## TiSn₄Se₁₀ in C2/m, isolated sheet, layer count 2
HISS results
calculated smallest direct gap: 1.544 eV